Computed values

Formula & Space group & Case & Functional & Remark & Result \\
\hline
an O vacancy with added H near the interface of amorphous SiO2 on amorphous InGaZnO4 (model 2) & - & 5.7 Å into the amorphous SiO2 from interface 1 & r2SCAN & one site in one model; the passivant doesn't stay bonded at the defect; its depth differs with its charge; not checked against measurements & E_b(H) referenced to H interstitial 5.0 Å inside a-SiO₂, bound > 0, E_F = E_V of a-InGaZnO₄ 0.69 eV \\
hydroxylated α-Al₂O₃(0001) surface with 15.3 bridging OH groups per nm² & - & band of the Mo-O stretch of O bonded to two Al and Mo (mixed with the skeletal bend at Al bonded to six O; one mode per cell) at the reacting site after the step O-H* + MoOCl4 → O-MoOCl3* + HCl, A_cell = 1.4 nm² & r²SCAN+rVV10 & the product may have lower forms; less sure, as it couples to atoms that were held & relative contribution of the named vibration to the band 35 % \\
a 5-atom Ni cluster on monolayer WSe2 & - & unreacted with the surface & PBEsol & the same calculation in r2SCAN+rVV10 missed its lab check; rests on an intact structure that is metastable against reacting with the surface; the flat form isn't level & energy of the heaped or upright form less the flat-lying form -0.69 eV \\
aqueous cleavage of the Si-C bond of Si(OH)3-C2H5 (a cluster model of a low-k film, as made or after a plasma) by OH⁻ & - & explicit solvation by 3 further H2O, 1 mol dm⁻³ etchant, by an associative mechanism & ωB97M-V/C-PCM//B3LYP-D4 & this method missed its lab check & activation free energy at 25 °C (largest rise from the reactants or any earlier minimum) 135.2 kJ/mol; log10(k_Eyring/s⁻¹) per bond at 25 °C with 1 mol/L etchant -10.9 \\
wurtzite ZnO with Be on 25% of the cation sites & - & (0001) film at -3% biaxial strain, one quasi-random Zn36Be12O48 cell & PBEsol & not checked against measurements & lattice constant a 2.999 Å; unit-cell parameter c 5.145 Å \\
BN(C(CH₃)(NCH₃))(CH₃)* → Me-amd* + B* on Ru(10-15) & - & Me-amd: N,N'-dimethylacetamidinate & harmonic transition-state theory on r²SCAN+rVV10//rev-vdW-DF2 & the same calculation in rev-vdW-DF2 missed its lab check on barriers & 200 °C forward rate constant, log10(k/s⁻¹) 4.0; 300 °C forward rate constant, log10(k/s⁻¹) 5.6; 400 °C forward rate constant, log10(k/s⁻¹) 6.6; log10 k_b (s⁻¹ per site, unit coverages) at 300 °C 4.1 \\
amorphous mixed oxide of indium, gallium and zinc in the atomic proportions 2:3:1 & - & O atom (bonded to 2 In and 2 Ga; 2.85 Å from the defect) at interstitial H (charge -1; as H on metal; nearest metals In at 1.8 Å, In at 2.1 Å, Ga at 2.9 Å, In at 3.0 Å and Ga at 3.4 Å) & HSE06 on r²SCAN geometries & such values missed their lab check; a learned potential made the glass; usually not the lowest form at this charge & ¹⁷O NMR quadrupolar coupling parameter C_Q 3.60 MHz \\
PH₃* → PH₂* + H* on the Al-terminated RuAl(100) surface & - & - & rev-vdW-DF2 & not checked against measurements & reaction energy E_rxn, non-interacting separate adsorbates -0.50 eV \\
amorphous SiO₂ with 4.1 F atoms/nm² & - & surface Si atom (bonded to 4 O, and to N of the adsorbate; 3.0 Å below the adsorbate-free surface's top heavy atom) beside intact adsorbed imidazole, coverage 0.69 × 10¹⁴ cm⁻² & PBEsol ΔSCF on r²SCAN+rVV10 geometries & its lab check passed, but had no case like this; one small patch, and a learned potential made the glass; the surface is metastable, as it has a lower form & Si 2p3/2 core-electron binding energy (CEBE) from the adsorbate-free substrate's vacuum level on a scale anchored to one measured line 108.96 eV; Si 2p3/2 binding energy shift relative to the substrate peak -0.29 eV \\
Ag5Pb2O6 & P-31m & r2SCAN structure & PBEsol + Boltzmann transport with a constant mean free path & not checked against measurements & orbital MR (B ⊥ I, Bλ = 100 T nm, three-axis average) 0.13 %; orbital MR (B ⊥ I, Bλ = 1000 T nm, three-axis average) 10 %; longitudinal Lorentz-force magnetoresistance Δρ/ρ_0 (three-axis mean, B × mean free path = 100 T nm) 0.008 %; longitudinal Lorentz-force magnetoresistance Δρ/ρ_0 (three-axis mean, B × mean free path = 1000 T nm) 0.41 % \\
a-InGaO (In:Ga = 1:2) & - & O atom (bonded to 2 In and 1 Ga; to 2 In and 2 Ga without the defect; 3.42 Å from the defect) at an O vacancy (charge +2; the missing O was bonded to 1 In and 2 Ga; nearest metals In at 1.9 Å, Ga at 2.0 Å, Ga at 2.1 Å, In at 3.3 Å and In at 3.4 Å) & r2SCAN & such values missed their lab check; a learned potential made the glass; includes a lasting rearrangement of the glass & ¹⁷O NMR quadrupolar coupling parameter C_Q 3.64 MHz; asymmetry parameter of the nuclear quadrupole interaction 0.25 \\
oxidation of the Si-Si bond in the silicon cluster model Si(OH)₃-SiH₃ by Br₂ in aqueous solution & - & oxidation by a one-step mechanism, 1 mol dm⁻³ etchant, 3 explicit water molecules added & LC-ωPBE-D3(BJ)/SMD//B3LYP-D4 & this method missed its lab check & activation free energy at 25 °C (largest rise from the reactants or any earlier minimum) 94.7 kJ/mol; log10(k_Eyring/s⁻¹) per bond at 25 °C with 1 mol/L etchant -3.8 \\
Mo self-diffusion along the Σ11 (113)[1-10] symmetric tilt grain boundary in bcc Mo & - & - & r2SCAN & this method missed its lab check & vacancy formation energy E_v^f (Mo) 1.33 eV; SIA formation energy of Mo 1.15 eV \\
fcc Al Σ5(210)[001] symmetric tilt grain boundary with substitutional Pb & - & boundary decorated with one Pb atom per 0.18 nm², elongated along its normal at 0 K with the cross-section held fixed, bicrystal cell of 32 sites, smallest width 4.0 Å, interboundary distance 15 Å, strain computed from the undecorated bicrystal's length & r2SCAN & - & distance between the Al-Al neighbours that the load stretches most (at 0% strain) 2.76 Å; r_void (largest void, to the closest nucleus) at 0% applied strain 2.5 Å \\
reorganized amorphous Si₃N₄ surface with NH₂ and NH terminations after HF adsorption to a coverage of 0.9 nm⁻² & - & A = 1.16 nm² per surface cell & RPBE//r²SCAN+rVV10 & a rebuilt layer, which a real surface needn't reach; one patch of a glass that a learned potential made & surface-modification-induced change in vacuum level relative to the electrostatic potential at the slab center -0.17 eV \\
Al3Sc & Pm-3m & (211) surface, outer planes as cut: Al2/AlSc/Al2/AlSc at depths of 0.0/0.8/1.7/2.5 Å & rev-vdW-DF2 & not checked against measurements & E_vac − E_F 4.30 eV \\
amorphous Ga-Zn oxide (Ga:Zn = 1:5) & - & Ga atom (neighbours O at 1.83, 1.86, 1.86 and 1.89 Å; nearest metal Zn at 2.91 Å; 5.05 Å from the defect) at an O vacancy (charge +1; the missing O was bonded to 4 Zn; nearest metals Zn at 1.8 Å, Zn at 2.3 Å, Zn at 2.5 Å, Zn at 2.7 Å and Zn at 3.1 Å) & HSE06 on r²SCAN geometries & a learned potential made the glass; it may ionize in a larger cell; this form is never the stable one in HSE06 & s-projected atomic spin population (PAW sphere) 0.004 electrons; n_p↑ − n_p↓ within the atomic PAW sphere 0.004 electrons; d-projected spin population within the atomic PAW sphere 0.001 electrons \\
CuAu-type In₀.₅Ga₀.₅As & - & H–vacancy complex (Hᵢ–v_As), q = +2, mostly random alloy modeled by alternating In/Ga (001) layers & r2SCAN & such values missed their lab check; one k-point can split like atoms by about 0.3 eV & initial-state ΔE_B(As 3d) w.r.t. perfect crystal (avg. of 4 atoms at r = 4.0 Å from defect center, lower-valued of 2 site types at this r) 0.39 eV; initial-state ΔE_B(As 3d) w.r.t. perfect crystal (avg. of 2 atoms at r = 4.0 Å from defect center, higher-valued of 2 site types at this r) 0.58 eV; initial-state As 3d core-level binding-energy shift relative to the perfect crystal, averaged over 4 atoms 4.4 Å from the defect center 0.57 eV \\
rutile GeO2 & P42/mnm & F on O's site next to N on O's site, charge 0, atom: N with 3 Ge at 1.81 to 1.85 Å, part of the defect & r2SCAN & - & ground-state Bader charge of N -1.58 e \\
amorphous InGaZnO₄ with a surface OH density of 6.9 nm⁻² & - & surface O atom (bonded to H, and to C of the adsorbate; donating an H bond to O; 1.2 Å above the adsorbate-free surface's top heavy atom) beside reacted CO2 (turned into CHO3 (with OH from the slab, on In and Zn)), coverage 0.86 × 10¹⁴ cm⁻² & HSE06 ΔSCF on r²SCAN+rVV10 geometries & its lab check passed, but had no case like this; one small patch, and a learned potential made the glass; the surface is metastable, as it has a lower form; other products may be lower & O 1s core-electron binding energy (CEBE) from the adsorbate-free substrate's vacuum level on a scale anchored to one measured line 538.23 eV; O 1s binding energy shift relative to the substrate peak 3.70 eV \\
bare W(110) & - & reaction Hf(MeCp)2Me(OMe) → C14H19HfO* + H* (by C-H scission; Hf(MeCp)2Me(OMe) = methoxo(methyl)bis(methylcyclopentadienyl)hafnium) at a full inhibitor layer of (dimethylamino)trimethylsilane (bound by SiMe3(NMe2) → SiC5H14N* + ½ H2; 2.0 per nm²), 1.48 nm² cell & rev-vdW-DF2//r²SCAN+rVV10 & not checked against measurements; the inhibitors move aside, over an unknown barrier; the top may be a constrained point on the way into the layer & transition-state level, with the zero of energy at the separated reactants 0.42 eV; ΔE‡ shift of the TS level by the inhibitor (inhibited − uninhibited, best site on each) 2.81 eV \\
atomistic model 3 of SiO₂ on the (001) surface of silicon & - & Si atom (bonded to 1 O at 1.61 Å, 1 S at 2.12 Å and 2 Si at 2.29 to 2.30 Å; bonded to the added S; 2.7 Å into the Si from the interface) at a regular Si-Si bond with added S (charge 0; 1.5 Å into the Si from the interface) in a stack & r²SCAN ΔSCF on HSE06 geometries & atoms' shifts narrowly missed their lab check; one small model of the interface; the frozen core made Si's shifts 12% too large in test molecules & Si 2p chemical shift relative to the same atom in the absence of the defect 0.60 eV \\
4H-SiC:N (P63mc, 1.56% of C sites, [N] = 7.6×10²⁰ cm⁻³) & - & neutral dopant in a periodic supercell, quasi-cubic site with 4 Si neighbors, undoped r2SCAN lattice parameters, 3m site symmetry, without SOC & LAK on r²SCAN geometries & not checked against measurements; another form is close in energy, and other methods may prefer it; the Fermi level is uncertain & Fermi energy measured from the bottom of the conduction band 0.284 eV \\
brookite TiO₂ with 2 Dy substituting for Ti and 1 O vacancy per 16 formula units & - & space group P1, fully optimized lattice, most stable atomic arrangement found & HSE06 on r²SCAN+rVV10 geometries & not checked against measurements; the brookite cell is partly reconstructed; the brookite cell's phonons weren't tested; 4f levels left out & calculated E_g 4.32 eV \\